Calculated properties

compound; symmetry; case; theory; remark; result
Cd4HgTe2Se3; Cm; +3% biaxial strain in the (100) plane; Stillinger-Weber (force field); -; average volume per atom 31.3 Å³/atom
Ag2HgGeSOTe2; #1; +0.5% biaxial strain in the (001) plane; HSE06; -; theoretical bandgap energy 0.31 eV
bilayer nickelate La3Ni2O6; -; at 8 GPa; PBEsol; doubtful: two programs disagree under PBEsol; DOS near EF (about ±0.4 eV) 0.428 states/eV per atom
Fe4Ir2GaSi; #115; -; MVS; -; "DOS near EF (about ±0.2 eV) 0.601 states/eV per atom; spin polarization ratio near the Fermi energy -40.96 %; maximum site-projected spin moment 3.030 Bohr magnetons"